Simulation summary

| crystal | space group | system | method | average volume per atom [Å³/atom] |
|---|---|---|---|---|
| Fe2Pd3Ni3 | Pm | biaxial ε_∥ = -0.75%, (001) plane | PET-OMat-S (machine-learned potential) | 12.7 |
| Ti3Ru2Fe | P4/mmm | - | DFT (PBEsol) | 13.6 |
| Mg2SeTe | Cm | P3m1 order | DFT (PBEsol) | 29.6 |
| FeMoCo16 | C2/m | - | DFT (PBEsol) | 10.6 |
| HfW2O8 | P-3m1 | - | rev-vdW-DF2 | 16.2 |
| FePd4Ni4 | I4/mmm | biaxial ε_∥ = +1.5%, (110) plane | PET-OMat-S (machine-learned potential) | 13.2 |
| Pd2PSb2Cl | P21 | - | r2SCAN meta-GGA | 20.8 |
| Zr8CuNiGa2 | P422 | - | r2SCAN meta-GGA | 19.6 |